DFT results

Ag (Fm-3m, cubic), freestanding 0.71-nm-thick (111)-oriented thin film, 3 atomic layers, with 6.9 H atoms/nm² adsorbed in an ordered layer on the top face, 300 K, current along [10-1], by projection on atomic spheres by r2SCAN meta-GGA (remark: the adsorbed layer is unstable against desorbing as molecules) -> G_ads/G_total (ballistic, adsorbed H) 2.7 %, relative contribution of atomic layer 1 from the top to the ballistic conductance 30.2 %, relative contribution of atomic layer 2 from the top to the ballistic conductance 32.8 %, relative contribution of atomic layer 3 from the top to the ballistic conductance 34.4 %
N1 Ta2 (P-3m1, trigonal), freestanding [10-10]-oriented nanowire, 0.62 nm in diameter,, 12 atoms per repeat, as Ta8N4, 300 K, current along the wire, by projection on atomic spheres by r2SCAN meta-GGA (remark: magnetic here, unlike the bulk, perhaps spuriously; another spin state competes) -> proportion of the total ballistic conductance G_bal on atoms with reduced coordination 50.0 %
P1 Ta1 (I41md, tetragonal), freestanding [110]-oriented nanowire, 1.57 nm in diameter,, 58 atoms per repeat, as Ta29P29, 300 K, current along the wire, by projection on atomic spheres by r2SCAN meta-GGA (remark: partly reconstructed from the ideal cut; magnetic here, unlike the bulk, perhaps spuriously; another spin state competes) -> proportion of the total ballistic conductance G_bal on atoms with reduced coordination 68.0 %
Cu3Al (Pmmn), free-standing 0.74 nm diameter [001] nanowire, with the a axis shorter than b, 16 atoms per repeat, as Al4Cu12, 300 K, current along the wire, by projection on atomic spheres by r2SCAN meta-GGA -> proportion of the total ballistic conductance G_bal on atoms with reduced coordination 88.0 %